When the (010) face of HfSnO4 in #11 (3.5 Å film) is calculated with HSE06@PBE, the calculated band-gap energy is 4.52 eV.

When the (11-20) face of Si2CGe in #156 (3.5 Å film) is calculated with PBEsol, the ionization energy is 4.53 eV.

When layered LiMoO2 in #166 is calculated with PBEsol, the heat of formation is -1.95 eV atom⁻¹.

When the (100) face of Ga4AlAs5 in #82 (13.5 Å film) is calculated with PBE+D4, the calculated band-gap energy is 0.84 eV. Measurements on Al0.2Ga0.8As (alloy, F-43m) find a band gap of 1.7 eV (film, host layers of quantum well solar cell).